Simulation summary

## calcium telluride CaTe (R-3m)
DFT (LDA) results
remark: doubtful: the cell is unstable against strain in DFT
C11: 43.92 GPa
C12: 44.50 GPa
C13: 2.98 GPa
C33: 16.10 GPa
C44: -5.13 GPa

## intermetallic TaNi3AlGa (Pmm2)
DFT (r2SCAN) results
volume: 12.5 Å3/atom

## Ga4In4As6BiSb (Pm)
DFT-PBEsol results
ΔEf: -0.12 eV/atom

## yttrium scandium oxide YSc3O6 (R-3)
DFT (r2SCAN) results
remark: doubtful: two programs disagree under PBEsol
extinction coefficient κ (λ = 193 nm): 1.109

## Ti4GaC2O (P-6m2)
MACE-MPA-0 (machine-learned potential) results
volume: 11.9 Å3/atom

## lead magnesium sulfide PbMgS2 (I-42d)
hybrid DFT (HSE06) results
effective mass of electrons: 0.48 m_e

## AuAl3In2Se8 (P-4)
DFT-PBEsol results
effective mass of electrons: 0.14 m_e

## intermetallic Zr2Ta3Cr (R-3m), +2.4% uniaxial strain along [1-100]
rMS-RPBEl results
R(589 nm): 60.67 %
refractive index n (λ = 589 nm): 3.861
extinction coefficient κ (λ = 589 nm): 3.955
refractive index n (λ = 193 nm): 1.426
extinction coefficient κ (λ = 193 nm): 2.664

## YNiSn2 (Cmcm)
MACE-MPA-0 (machine-learned potential) results
remark: without LO-TO splitting
highest phonon wavenumber at q = 0 (without LO–TO splitting): 263 1/cm

## Hf3Zr3PdSb2 (P-62m)
vdW-DF-C09 results
calculated band gap Eg: 0.00 eV

## LuBiC3N6 (R3), -2% biaxial strain in the (0001) plane
DFT-PBEsol results
effective mass of electrons: 1.13 m_e

## intermetallic Sc2Co3Al (P63/mmc), on the lattice of Sc2Co3In
WC results
magnetic moment: 0.49 Bohr magnetons per atom